DFT results

[MACE-MPA-0 (machine-learned potential)] NbWHfTiO8 (Pm): mean atomic volume = 12.1 Å^3/atom
[PBE] Sn₂AuNi (112̄0) (P3̄m1, no. 164), 12.5 Å film: electron work function = 4.45 eV
[MACE-MPA-0 (machine-learned potential)] Sn2PbSi2Ge5 (C2): bulk modulus B0 = 49 GPa
[PBE] ordered Na₀.₅Li₀.₅NbO₃ (R3, no. 146), neutral H interstitial, 40-atom cell: total magnetic moment per cell = 1 μB
[PET-OMat-S (machine-learned potential)] Co₃Ti₃Ge₂Si (P3, no. 143), neutral vacancy on the Ge sublattice (next to 6 Co and 3 Ti), 27-atom cell, from the pure elements: formation enthalpy = 2.46 eV
[PBE+rVV10L] 2H-tungsten telluride, 2D slab, 2 layers: ionisation energy = 4.69 eV
[PET-MAD-S 1.6 (machine-learned potential)] CuPt-ordered In2SbAs (R3m), (11-20) surface, 4.4 Å film: surface energy γ = 0.42 J m-2
[PET-OMat-S (machine-learned potential)] MgSb₂ (010) (P2₁/m, no. 11), 8.1 Å film: surface energy γ = 0.24 J m-2
[PBE] ordered W₀.₈Mo₀.₂ (010) (Fmmm, no. 69), 8.9 Å film (remark: doubtful): density of states within about 0.2 eV of the Fermi energy = 0.791 states/eV per atom
[r2SCAN+D3(BJ)] W3MoS7Se (P3m1), Sb substituting for S (site 3 of 7), 14.3% Sb: lattice constant a = 3.182 Å, c-axis length = 25.80 Å, average bond length at the dopant site (3 nearest neighbors) = 2.877 Å, relative change in volume per atom = 3.328 %
[r2SCAN+rVV10] Nb3WS3Se4Te (Cm): density of states within about 0.4 eV of the Fermi energy = 0.522 states/eV per atom
[PBEsol] tetragonal lead(II,IV) oxide: conduction-band effective mass = 0.36 m₀
[PBEsol] Zr₂HfN₃ (101̄0) (P3̄m1, no. 164), 11.1 Å film: electron work function = 3.83 eV
[r2SCAN+rVV10] titanium(IV) sulfide (P3̄m1, no. 164), 2D slab, 2 layers: electron work function = 5.91 eV
[PBEsol] Rb₃Cs₃Cl₃I₂Br (Cmm2, no. 35) (remark: doubtful): hole conductivity effective mass (directional harmonic mean) = 1.177 m₀
[optB88-vdW] SbGaSe₂Te (R3m, no. 160), 2D slab, 3 layers (remark: doubtful: it includes the strain energy of another functional's geometry): energy of cleavage = 0.40 J m-2